Computed values

Q: What does hybrid DFT (HSE06) give for In2Eu (space group Imma, #74)?
A: The theoretical Eg is 0.00 eV.

Q: What does HSE12+SOC give for AuAg3S2 (space group Ibam, #72)?
A: The theoretical Eg is 2.00 eV.

Q: What does hybrid DFT (HSE06) give for the (10-10) surface of Hf2ZrC2N (space group P-3m1) (5.6 Å film)?
A: The theoretical Eg is 0.00 eV.

Task: estimate the rMS-RPBEl result for VTiC (space group I-4m2, #119).
Answer: theoretical Eg 0.00 eV

Task: estimate the hybrid DFT (HSE06) result for a (10-10)-oriented Sn3Cu2Au surface (space group P-3m1, #164) (t_film = 10.9 Å).
Answer: theoretical Eg 0.00 eV

Q: What does HSEsol give for AuNb4SiC2 (space group P-6m2, #187)?
A: The theoretical Eg is 0.00 eV.

Task: estimate the r2SCAN+D3(BJ)-ATM result for a (11-20)-oriented Sn2Pd4YMg surface (space group R-3m, #166) (t_film = 11.5 Å).
Answer: theoretical Eg 0.00 eV

Q: What does r2SCAN+D3(BJ) give for a (10-10)-oriented Al5V surface (space group P6_322, #182) (t_film = 12.6 Å) (remark: doubtful)?
A: The theoretical Eg is 0.00 eV.

Q: What does HISS give for the (10-11) surface of BaFe2H6 (space group P6/mmm) (6.2 Å film)?
A: The theoretical Eg is 0.00 eV.

Task: estimate the DFT (r2SCAN) result for Ga2Al2Pd2Sc3 (space group Pm, #6).
Answer: theoretical Eg 0.00 eV

Task: estimate the hybrid DFT (HSE06) result for NiPrO2 (space group P4/mmm, #123) (remark: doubtful).
Answer: theoretical Eg 0.00 eV

Q: What does hybrid DFT (HSE06) give for a (100)-oriented Sn4CdSe5 surface (space group I4/m, #87) (t_film = 18.6 Å) (remark: doubtful: the cells may differ in a second way, such as a distortion that only some of them made, so their differences needn't come from the stated change)?
A: The theoretical Eg is 0.99 eV.

Q: What does AM05 give for a (10-11)-oriented RuKO3 surface (space group R-3m, #166) (t_film = 17.9 Å)?
A: The theoretical Eg is 0.00 eV.

Task: estimate the DFT (LDA) result for a freestanding sheet of Cd2MgCl6 (space group C2/m, #12) (thickness 1 layer).
Answer: theoretical Eg 3.92 eV

Task: estimate the HSE06+D3 result for a freestanding sheet of Hf2S3Te (space group C2/m, #12) (4L).
Answer: theoretical Eg 0.48 eV

Task: estimate the hybrid DFT (HSE06) result for SnCs2BrI3 (space group Immm, #71).
Answer: theoretical Eg 1.51 eV